Simulation summary

Crystal, Space group, System, experimental value, Functional, Result
PbB2Se4, I422, -, -, AM05, cell volume per atom 21.8 Å³ per atom
KAlSiO4, I-4, -1% (001) biaxial strain, "unstrained KAlSiO4 (kalsilite, P63): refractive index = 1.54 (at 589 nm, single listed value)", DFT (PBEsol), threshold energy for strong absorption (10 per micrometer) 6.663 eV; power reflection coefficient at 589 nm 5.179 %; refractive index at a wavelength of 589 nm 1.589; optical constant k at λ = 589 nm 0.000; refractive index at a wavelength of 193 nm 1.897; optical constant k at λ = 193 nm 0.113
BiTe2Cl4, P-1, lattice parameters set to BiTe2Br4 values, -, DFT-LDA, "calculated direct gap Eg,dir 1.169 eV"
Eu2H3F, P-3m1, -, -, SevenNet-l3i5 (machine-learned potential), cell volume per atom 13.3 Å³ per atom